First-principles data

Task: estimate the r2SCAN result for slip by 1/2[1-10] on (110) in AlN in F-43m.
Answer: magnitude of the slip vector 3.090 Å

Q: What does RPBE//rev-vdW-DF2 give for c-CH$_{2}$CH$_{2}$CH$_{2}$CHCHCH/Rh(111) (remark: the same calculation in rev-vdW-DF2 missed its lab check)?
A: The E$_{form}$ using CH$_{4}$ gas and H$_{2}$ gas as references is 6.22 eV.

Task: estimate the r2SCAN result for a Ga atom (bonded to 5 O; 3.67 Å from the defect) at an O vacancy (charge 0; the missing O was bonded to 1 In, 1 Ga and 1 Zn; nearest metals Ga at 1.5 Å, Zn at 1.8 Å, In at 1.8 Å, In at 3.4 Å and Zn at 3.4 Å) in a-InGaZnO$_{4}$ cooled at a rate of 3 × 10¹² K/s (remark: such values missed their lab check; a learned potential made the glass).
Answer: C_Q(⁷¹Ga) -12.4 MHz and asymmetry parameter of the nuclear quadrupole interaction 0.43

Q: What does r2SCAN give for vacancy-assisted molybdenum migration in tantalum hemicarbide in P-3m1 (Ta-substitutional, in a pair with V_Ta, rich limits at Δμ$_{i}$ = 0 or zero vacancy formation energy, whichever is reached first, without other compounds) (remark: this method missed its lab check; diffusion in real samples may be far faster)?
A: The Q with thermal equilibrium vacancies (Ta-rich limit) is 8.53 eV and the Q with thermal equilibrium vacancies (C-rich limit) is 7.43 eV.

Task: estimate the ωB97X-D3(BJ) result for the gas-phase reaction H2O + cyclo[OSiH2OSiH2] → HOSiH2OSiH2OH (second reactant: a molecular model of a siloxane ring of two Si; surface modeled: silica).
Answer: length of the first reactant's hydrogen–oxygen bond undergoing reaction 0.96 Å, Mayer bond order of the reacting H-O bond in the first reactant 1.00, d(Si–O) of the reacting bond in the second reactant 1.68 Å, second-reactant Mayer bond order for the Si–O bond that undergoes reaction 1.06 and reaction-site Si charge in the second reactant from Hirshfeld population analysis 0.5 e

Q: What does ωB97M-V//ωB97X-D3(BJ) give for gaseous BiO⁻ (triplet, anion of: bismuth monoxide) (remark: the singlet is spin-contaminated, so the true gap is probably about twice this)?
A: The singlet–triplet electronic energy gap (E$_{S}$ − E$_{T}$) is 0.20 eV.

Task: estimate the r2SCAN result for interstitial H in amorphous In-Zn oxide (In:Zn = 1:5) (charge -1, with H bonded to Zn at 1.61 Å, Zn at 1.66 Å, and 2.27 Å from the nearest O) (remark: a learned potential made the glass; this method's wavenumbers just missed their lab check).
Answer: largest harmonic wavenumber of the hydrogen vibrations 1857 1/cm and net charge on H by Bader partitioning -0.44 e

Q: What does CCSD(T)//ωB97X-D3(BJ) give for the gas-phase DEA reaction SiOF + e⁻ → SiO + F⁻ (remark: not checked against measurements)?
A: The thermodynamic energy threshold E$_{thr}$ at 0 K is 0.20 eV.

Task: estimate the PBE0-D3(BJ)/SMD//B3LYP-D4 result for Si–O scission in SiO$_{2}$ by F⁻(aq) with NH$_{4}$⁺(aq) (cluster model: Si(OSiH$_{3}$)$_{3}$-OH) (associative mechanism, 3 additional explicit waters, preformed etchant complex at 1 mol/L) (remark: this method missed its lab check; the change with temperature is unreliable).
Answer: log10(k$_{Eyring}$/s⁻¹) per bond at 80 °C with 1 mol/L pre-associated etchant 0.5

Task: estimate the r2SCAN-D4/SMD//B3LYP-D4 result for the aqueous cleavage of the Ga-N bond of Ga(OH)2(H2O)-NH2 (a cluster model of GaN) by H3PO4 (3 further explicit waters, etchant at 1 mol/L, a path on which the metal first binds the new group) (remark: this method missed its lab check; includes the metal's uptake of water; the metal may hold too few waters).
Answer: complexation free energy at 25 °C (reactant complex minus separated reactants) -8.8 kJ mol⁻¹, Gibbs free energy of the first transition state (Ga-O bond formation and 2 H transfers) relative to the separated reactants at 25 °C 2.1 kJ mol⁻¹, ΔG of the intermediate vs. separated reactants (bond intact, new ligand other than H2O on the metal, 25 °C) -32.9 kJ mol⁻¹, Gibbs energy of the Ga–N cleavage transition state (TS2) at 25 °C measured from the reactants at infinite separation 19.0 kJ mol⁻¹ and Gibbs free energy of the product complex relative to the separated reactants at 25 °C -40.6 kJ mol⁻¹

Task: estimate the DLPNO-CCSD(T)/CBS//B3LYP-D4 plus ωB97M-V/SMD solvation result for the conversion of Si(NH$_{2}$)$_{3}$(NHSiF$_{3}$) and H$_{2}$O to SiF$_{3}$(NH$_{2}$) and Si(OH)(NH$_{2}$)$_{3}$ in an aqueous medium (in pure water, 1 M undissociated molecules, continuum solvation only) (remark: checked against only a few measurements).
Answer: free energy of reaction ΔG$_{r}$ (T = 25 °C) -38.8 kJ mol⁻¹

Q: What does rev-vdW-DF2 give for the reaction Ti(CH3)Cl3(g) + 4 SiH2I2(g) → TiSi2(s) + 3/2 SiCl2(g) + 1/2 SiI2(g) + CH4(g) + 7 HI(g) (remark: this method missed its lab check, putting depositions too far uphill)?
A: The electronic energy change of the reaction, ΔE is 5.85 eV, the Δ$_{r}$G at 200 °C, p$_{i}$ = 1 bar for every gas is 2.65 eV, the Δ$_{r}$G at 300 °C, p$_{i}$ = 1 bar for every gas is 2.05 eV and the Δ$_{r}$G at 400 °C, p$_{i}$ = 1 bar for every gas is 1.45 eV.